[r2SCAN] Mo3Lu on amorphous SiO2 (remark: a learned potential made the glass): metal gate effective work function = 3.535 eV, work function of the separated electrode = 3.060 eV, unrelaxed work of separation = 2.333 J/m2
[r2SCAN] amorphous HfO2/largely disordered Cr3Ba interface, interfacial oxygen 7 nm⁻² (remark: a learned potential made the glass; this method failed its lab check): metal gate effective work function = 3.530 eV
[r2SCAN] amorphous Al2O3/largely disordered LuNb interface, interfacial oxygen 4.5 nm⁻² (remark: a learned potential made the glass; this method failed its lab check): metal gate effective work function = 3.324 eV
[r2SCAN] amorphous Al2O3/CuPt interface (remark: a learned potential made the glass; this method failed a lab check: effective work function on HfO₂): metal gate effective work function = 4.931 eV
[r2SCAN] crystalline Ru3W on amorphous Al2O3 with 7 O/nm² between them (remark: a learned potential made the glass; this method failed its lab check): metal gate effective work function = 5.631 eV
[r2SCAN] Nb3Ru on amorphous ZrO2 (remark: a learned potential made the glass; this method failed a lab check: effective work function on HfO₂): metal gate effective work function = 3.910 eV
[r2SCAN] amorphous ZrO2/crystalline WZn interface, interfacial oxygen 2 nm⁻² (remark: a learned potential made the glass; this method failed its lab check): metal gate effective work function = 3.994 eV
[r2SCAN] amorphous SiO2/CaTi interface (remark: a learned potential made the glass): metal gate effective work function = 3.031 eV, work function of the separated electrode = 2.736 eV